{"formula": "NaPCO", "sg": "R3m", "xc": "SevenNet-l3i5 (machine-learned potential)", "atomic volume [Å³ per atom]": 22}